## AlGaAuCa (C2/m, monoclinic)
r2SCAN results
elastic stiffness C44: 70.1 GPa
elastic stiffness C55: 50.6 GPa
elastic stiffness C66: 40.7 GPa
elastic stiffness C15: 0.5 GPa
elastic stiffness C25: 2.3 GPa
elastic stiffness C35: 3.8 GPa

## Au₂PdSb₄ (C2/m, monoclinic)
r2SCAN results
per-atom electron population of the occupied Pd(4d) states: 9.3
occupied Pd 4d band center relative to the Fermi level: -3.63 eV
per-atom electron population of the occupied Au(5d) states: 9.6
occupied Au 5d band center relative to the Fermi level: -5.13 eV
per-atom electron population of the occupied Sb(5s) states: 1.8
occupied Sb 5s band center relative to the Fermi level: -9.35 eV

## Cr₃O₁₃P₃ (P2₁/m, monoclinic)
r2SCAN+U results
mean atoms-in-molecules (AIM) basin volume for Cr: 7.6 Å³
mean atoms-in-molecules (AIM) basin volume for P: 2.8 Å³
mean atoms-in-molecules (AIM) basin volume for O: 15.0 Å³

## GaCs₃S₃ (C2/m, monoclinic)
r2SCAN+rVV10 results
Ga–S nearest-neighbor distance: 2.25 angstrom
Cs–S nearest-neighbor distance: 3.38 angstrom

## Pd₅Co (P6̄2m, hexagonal)
r2SCAN results
site-resolved magnetic moment (Co): 2.43 μ_B

## InAu₂Sc₂ (P4/mbm, tetragonal)
r2SCAN results
N(EF) including spin-orbit coupling: 0.48 per eV per atom

## ZnTi₂C MAX phase
r2SCAN results
CIELAB lightness L*: 69
color coordinate a*: 10
CIE 1976 b* coordinate: -10
chroma C*: 14

## NiTl₂Cl₂F₂ (C2/m, monoclinic)
r2SCAN+U+rVV10 results
Néel temperature TN: 5.3 K
MFA critical temperature Tc: 20 K
TCW: 15 K
magnon bandwidth: 11 meV
highest magnon speed: 0.78 km/s

## Al₃Zr₂Hf₂ (P6/mmm, hexagonal)
r2SCAN results
N(EF) including spin-orbit coupling: 0.44 per eV per atom
cohesive energy per atom with spin-orbit coupling (SOC): 5.32 eV/atom

## ZnIrRhTi (F4̄3m, cubic), 193Ir Mössbauer spectroscopy
r2SCAN results
Ir isomer shift relative to Ir metal: 0.21 mm/s
Ir quadrupole splitting: 0.00 mm/s

## Pb₃Ag₂Br₈ (C2/m, monoclinic)
r2SCAN+rVV10 shifted to the HSE06 gap results
threshold energy for direct absorption of 1 per micrometer: 3.68 eV
computed absorption onset relative to the band gap: 0.25 eV
threshold energy for direct absorption of 10 per micrometer: 4.02 eV
α_direct at λ = 589 nm: 0.00 per μm
ideal solar cell efficiency for a 0.5 μm thick absorber with direct absorption only: 0.8 %

## C₁₀H₁₆N₄O₂ (P1̄, triclinic)
r2SCAN+rVV10 shifted to the HSE06 gap results
threshold energy for direct absorption of 1 per micrometer: 5.35 eV
computed absorption onset relative to the band gap: 0.02 eV
threshold energy for direct absorption of 10 per micrometer: 5.39 eV
α_direct at λ = 589 nm: 0.00 per μm
ideal solar cell efficiency for a 0.5 μm thick absorber with direct absorption only: 0.0 %